First-principles data

When the (010) surface of Si2CGe in C2/m (8.8 Å film) is calculated with MACE-MPA-0 (machine-learned potential), the surface energy per unit area is 0.74 J/m^2. When the (010) surface of KNO2 in P21/c (9.5 Å film) is calculated with SevenNet-l3i5 (machine-learned potential), the surface energy per unit area is 0.24 J/m^2.